Calculated properties

formula  symmetry  system  functional  surface energy [J/m²]
HfTa2Mo2C5  C2/m  (110) surface, 8.9 Å film  MACE-MPA-0 (machine-learned potential)  2.7
wolframite-type InVO4  P2/c  (010) surface, 17.2 Å film  PBE  0.4